DFT results

HSE06 predicts that a neutral silicon vacancy (5-fold site) in tetragonal YIrPtSi2 (P4/nmm, #129) (40-atom cell) has an electronic density of states near the Fermi level (within about 0.4 eV) of 0.271 states/eV per atom.
HSE06 predicts that the (100) facet of tetragonal Ta4Cr (I4/m, #87) (3.6 Å film) (remark: doubtful: it includes the strain energy of another functional's geometry) has a surface energy of 2.3 J/m².
LDA (VWN) predicts that monoclinic Hf3Co4Ge2Si2 (C2/m, #12) has an electronic density of states near the Fermi level (within about 0.4 eV) of 0.656 states/eV per atom.
r2SCAN gives cubic Ta2WRu (Fm-3m, #225) (remark: doubtful) an electronic density of states near the Fermi level (within about 0.4 eV) of 0.373 states/eV per atom.
WC predicts that purpurite (MnPO4) (remark: not the ground state) has a largest local spin magnetic moment μ_spin of 3.635 μ_B.
r2SCAN+SOC gives monoclinic Pt2Te3 (C2/m, #12) an electronic density of states near the Fermi level (within about 0.4 eV) of 0.329 states/eV per atom.
r2SCAN gives a substitutional antimony impurity at the vanadium site in monoclinic SrVO3 (P21/m, #11) (1 in 6) a ΔE_sub of 4.6 eV.
PBEsol gives a neutral indium-on-chromium antisite defect in tetragonal CrPd6In (P4/mmm, #123) (32-atom cell, from the pure elements) a formation energy E_f of -1.4 eV.